ilmenite-type MnNiO3 (space group R-3) (-3% biaxial strain in the (0001) plane, other dimensions held) was studied in vdW-DF-cx, where its net magnetic moment μ equals 0.2 μB per atom. As measured, unstrained MnNiO3 (R-3) has a saturation moment per atom of 0.152 μB (0 K).